Crystal, Symmetry, Functional, Result
BaNi2As4, Immm, r2SCAN meta-GGA, volume-normalized absorption cross section of a small nanosphere in water (400–700 nm) 19 μm²/μm³; volume-normalized absorption cross section of a small nanosphere in water (700–1350 nm) 5.4 μm²/μm³
SmOsSi3, I4mm, r2SCAN meta-GGA, mean atomic volume 17.6 A^3/atom
C8H12BrNO3, P1, r2SCAN+rVV10, C11 19.7 GPa; C12 9.0 GPa; C13 5.7 GPa; C22 20.4 GPa; C23 6.2 GPa; C33 25.8 GPa
C4H10CuIN2, C2/m, r2SCAN+rVV10, hole density-of-states effective mass 5.1 m₀; Nv at 300 K 2.9e+20 cm^-3; ΔE(VB1–VB2) 0.37 eV
Tl4Se2S, Cmcm, r2SCAN+rVV10, ωp 0.60 eV; square root of the mean-square Fermi velocity 3.39 ×10⁵ m/s; interconnect figure of merit ρλ 487 ×10⁻¹⁶ Ω m²; lowest free-carrier plasma energy 0.47 eV; largest principal plasma frequency 0.70 eV; electrical resistivity times electron mean free path (ρ·λ) for transport along the best axis 381 ×10⁻¹⁶ Ω m²
C17H15BrOS, P21, r2SCAN+rVV10 shifted to the HSE06 gap, lowest photon energy with direct absorption coefficient α_dir ≥ 1 μm⁻¹ 3.40 eV; calculated optical absorption onset relative to Eg 0.09 eV; lowest photon energy with direct absorption coefficient α_dir ≥ 10 μm⁻¹ 3.42 eV; direct-transition absorption coefficient α(589 nm) 0.00 per μm; η_max of an ideal 0.5 μm thick solar cell (direct transitions only) 1.3 %
CePuP2, R-3m, r2SCAN meta-GGA, saturation magnetisation μ_0M_s 0.70 T; degree of spin polarisation at the Fermi energy 90 %
BaSrCuTe3, Cmcm, r2SCAN+rVV10, Ba 5p PDOS per atom integrated over occupied states 6.0; occupied Ba 5p band centre relative to EF -13.06 eV; Cu 3d PDOS per atom integrated over occupied states 9.8; occupied Cu 3d band centre relative to EF -2.26 eV; Te 5s PDOS per atom integrated over occupied states 1.8; occupied Te 5s band centre relative to EF -10.28 eV
Ra3Ni2H12, P-3m1, r2SCAN meta-GGA, dNN(Ni–H) 1.55 Å; dNN(Ra–H) 2.77 Å
Nb3SeI4Cl3, P3m1, r2SCAN+rVV10, average net Bader charge per Nb atom 1.46 e; average net Bader charge per Se atom -0.70 e; average net Bader charge per I atom -0.46 e; average net Bader charge per Cl atom -0.60 e
Zr6NiS2, P-62m, r2SCAN meta-GGA, magnitude of CQ(S) 2.59 MHz; highest pure quadrupole resonance frequency of sulfur 1.30 MHz
MnNiRhZn, F-43m, r2SCAN meta-GGA, mean atomic volume 12.8 A^3/atom